Simulation summary

Compound; Symmetry; Method; Result
Na₃DyEr₂S₆; #12; DFT (r2SCAN); "minimum Er–S interatomic distance 2.72 Å; minimum Dy–S interatomic distance 2.74 Å; minimum Na–S interatomic distance 2.89 Å"
C₉H₁₄N₄O₄; #4; r2SCAN+rVV10; "minimum H–O interatomic distance 0.98 Å; minimum H–N interatomic distance 1.02 Å; minimum C–H interatomic distance 1.08 Å; minimum C–O interatomic distance 1.24 Å; minimum C–N interatomic distance 1.29 Å; smallest nitrogen–nitrogen separation d_min 1.35 Å"
Nb₅Co₄P₄; #87; DFT (r2SCAN); "minimum Co–P interatomic distance 2.22 Å; minimum Nb–P interatomic distance 2.58 Å"
CaNi₂RhGa₄; #166; DFT (r2SCAN); "minimum Ni–Ga interatomic distance 2.43 Å; minimum Rh–Ga interatomic distance 2.55 Å; minimum Ca–Ga interatomic distance 3.07 Å"
NiHfCl₆; #163; r2SCAN+U+rVV10; "minimum Ni–Cl interatomic distance 2.42 Å; minimum Hf–Cl interatomic distance 2.45 Å"
RhIr; #123; DFT (r2SCAN); "smallest iridium–iridium separation d_min 2.70 Å; smallest rhodium–rhodium separation d_min 2.70 Å"
LaNi2Cu4; I4/mmm; DFT (r2SCAN); "smallest copper–copper separation d_min 2.45 Å; smallest nickel–nickel separation d_min 2.46 Å; minimum La–Cu interatomic distance 2.74 Å"
BaCa₃Se₄; #123; r2SCAN+rVV10; "minimum Ca–Se interatomic distance 2.89 Å; minimum Ba–Se interatomic distance 3.08 Å"
ThTa₆Cl₁₈; #148; r2SCAN+rVV10; "minimum Ta–Cl interatomic distance 2.45 Å; minimum Th–Cl interatomic distance 2.69 Å"
ZrPtSn; P63mc; DFT (r2SCAN); "minimum Pt–Sn interatomic distance 2.72 Å; minimum Zr–Pt interatomic distance 2.78 Å"
Ce₃Nd₄SmN₈; #166; DFT (r2SCAN); "minimum Ce–N interatomic distance 2.51 Å; minimum Sm–N interatomic distance 2.53 Å; minimum Nd–N interatomic distance 2.57 Å"
TaMnGaC; #164; DFT (r2SCAN); "minimum Mn–C interatomic distance 2.01 Å; minimum Ta–C interatomic distance 2.16 Å; minimum Mn–Ga interatomic distance 2.67 Å"